splitting of SiH4* into SiH3* and H* on Si-terminated RhSi(011) in the MnP structure type, indexed with b < a < c, precovered by 15.2 Si per square nanometre, 1.58 nm² of surface per periodic cell by r2SCAN+rVV10//rev-vdW-DF2 (remark: the same calculation in rev-vdW-DF2 missed its lab check on clean surfaces' barriers) => forward activation barrier from the adsorbed reactant 0.60 eV, reverse barrier height, E_b,rev, from products at infinite separation on the surface 1.71 eV, E_TS relative to the gas-phase reactant 0.33 eV
bare ZrN(100), ordered monolayer of the amine C6H7N (R-NH2 → RNH2*, R = phenyl), 4.77 molecules per nm², 2 per cell by optB88-vdW on rev-vdW-DF2 geometries (remark: not checked against measurements; noisy by about 0.05 eV) => work function of the surface without the monolayer 2.70 eV
amorphous In-Ga-Zn oxide (In:Ga:Zn = 2:1:3), In atom (bonded to 6 O; 3.91 Å from the defect) at interstitial H (charge -1; as H on metal; nearest metals Zn at 1.6 Å, In at 1.9 Å, In at 3.1 Å, In at 3.3 Å and Zn at 3.5 Å) by r²SCAN (remark: such values missed their lab check, which had only other elements; a learned potential made the glass; usually not the lowest form at this charge; the sign means little, as η is near 1) => ¹¹⁵In quadrupole coupling C_Q (eQV_zz/h) -189 MHz, EFG tensor asymmetry 0.96
alpha-Al2O3 (No. 167), substitutional carbon on the aluminum site complexed with substitutional magnesium on the aluminum site (CAl–MgAl), q = +2, S = 1, approximate C1 symmetry by DD-PBE0 on HSE06 geometries => total spin population on the Al atoms -0.04 electrons, total spin population on the C atoms 0.00 electrons, total spin population on the Mg atoms 0.00 electrons, total spin population on the O atoms 2.04 electrons
reaction Ir(C2H4)2(Cp)* → Ir(C2H4)2* + (Cp)* on Ir(211) precovered with 7.7 CO per nm², 1.82 nm² of surface per periodic cell by RPBE//rev-vdW-DF2 (remark: the barrier may be too high, as the path starts above the reactants' lowest state; DFT didn't follow the whole path) => E_TS relative to the gas-phase reactant 5.67 eV
amorphous oxide of Ga and Zn in the atomic ratio 2:1, Ga atom (bonded to 4 O; 2.94 Å from the defect) at interstitial H (charge +1; as a hydroxyl; nearest metals Ga at 2.3 Å, Zn at 2.5 Å, Zn at 2.5 Å, Ga at 2.9 Å and Ga at 3.1 Å) by r²SCAN (remark: such values missed their lab check; a learned potential made the glass) => ⁷¹Ga quadrupolar coupling constant C_Q -8.1 MHz, EFG tensor asymmetry 0.61
Ge-I, divacancy (V2) (VGe–VGe), most stable geometry for each charge state by r²SCAN (remark: the spin is unsure) => lowest eigenvalue of the elastic dipole tensor in charge state 0 (positive for lattice expansion) -17.3 eV, intermediate principal elastic dipole component, charge 0 (sign convention: positive = expansive) -17.3 eV, largest eigenvalue of the defect force-dipole tensor at charge 0 (positive when the defect expands the lattice) -1.4 eV
P21/c monoclinic phase of HfO2 with Sn dopants occupying 6.25% of cation sites, film constrained in plane to the (001) net of the polar phase, biaxially strained by 0%, own lowest-energy orientation, alloy modeled by one Hf30Sn2O64 SQS by r2SCAN+rVV10 => monoclinic cell angle 98.5 degrees, crystal volume per cation-sublattice site 34.03 Å^3, mean of the two in-plane normal stresses (positive in tension) -0.3 GPa
bulk ZnTe (F-43m) in which 3.12% of the tellurium sites are occupied by antimony (impurity density 5.6×10²⁰ cm⁻³), dopants: neutral and periodic, lattice: undoped r2SCAN+rVV10, site symmetry: -43m by r²SCAN (remark: not checked against measurements) => average first-shell distance around antimony 2.564 Å, displacement of the Sb atom from its ideal lattice site 0.00 Å, mean undoped-host bond length at the substitution site 2.633 Å
amorphous InGaZnO_x (In/Ga/Zn molar ratio 3/1/1), 12 O atoms (those within 4 Å of the defect) at an O vacancy (charge +2; the missing O was bonded to 2 In, 1 Ga and 1 Zn; nearest metals Zn at 2.3 Å, In at 2.5 Å, In at 2.7 Å, Ga at 2.9 Å and In at 3.1 Å) by r²SCAN (remark: not checked against measurements; a learned potential made the glass; without the cell's charged background, about 0.2 eV higher per unit of positive charge) => mean initial-state O 1s core-level shift (CLS) in binding energy vs. the same atoms without the defect 0.20 eV
gas-phase ligand exchange Cu(acac)2 + BCl3 → Cu(acac)Cl + BCl2OC(CH3)(CHC(CH3)(O)), acac: acetylacetonate by ωB97X-D3(BJ) => Cu-Cl bond length in the first product (bond formed by the reaction) 2.11 Å, Mayer bond index for the Cu-Cl bond formed in the first product 1.03, Hirshfeld partial charge on the Cu atom of the first product 0.61 e, newly formed B–O bond distance in product 2 1.50 Å, Mayer bond index for the B-O bond formed in the second product 1.82, Hirshfeld charge of the boron atom in the second product 0.14 e
HfO4Zr (No. 7), substitutional aluminum on the hafnium site complexed with substitutional nitrogen on the oxygen site (AlHf–NO), polar orthorhombic phase, Hf and Zr in alternate (001) planes, charge +1, spin 1/2, on the O site with 2 Hf and 1 Zr at a mean 2.11 Å, about C1 symmetry, nucleus: O with 2 Zr at 2.03 to 2.15 Å and 1 Hf at 2.09 Å, 2.61 Å from the atom with the most spin by HSE => isotropic hyperfine parameter a for ¹⁷O -9.24 MHz, ¹⁷O dipolar hyperfine coupling T (A∥ = a_iso + 2T) -4.96 MHz, C_Q(¹⁷O) 1.69 MHz, asymmetry parameter of the electric-field-gradient (EFG) tensor 0.32, Voronoi spin population of the atom 0.028 electrons, l = 0 projected spin population in the atom's PAW sphere 0.001 electrons
gaseous HfCl2(NH3), name: amminedichlorohafnium by binary-encounter-Bethe (BEB) theory on G0W0 levels//ωB97X-D3(BJ) (remark: not checked against measurements; spin-contaminated) => maximum total electron-impact ionization cross section 16.5 Å², electron kinetic energy at the ionisation cross-section peak (E_peak) 62 eV
sphalerite SeZn, substitutional lead on the zinc site (PbZn) by HSE => shortest Pb–Se bond length, q = +2 2.63 Å, displacement of Pb from the lattice site in charge state +2 0.08 Å, shortest Pb–Se bond length, q = +1 2.73 Å, displacement of Pb from the lattice site in charge state +1 0.05 Å, shortest Pb–Se bond length, q = 0 2.77 Å, displacement of Pb from the lattice site in charge state 0 0.25 Å
amorphous oxide of In and Ga in the atomic ratio 1:2, Ga atom (bonded to 4 O at 1.81 to 1.88 Å), quenched, defect-free, sample ID 6 by r2SCAN with semicore states (remark: such values missed their lab check; a learned potential made the glass) => ⁷¹Ga quadrupolar coupling constant C_Q 27.5 MHz
AlN (No. 216), under [111] uniaxial tensile stress by r²SCAN => elastic strain energy per atom under a tensile strain of 15% 262.9 meV atom⁻¹, elastic strain energy per atom under a tensile strain of 16.2% 297.1 meV atom⁻¹, elastic strain energy per atom under a tensile strain of 17.5% 330.2 meV atom⁻¹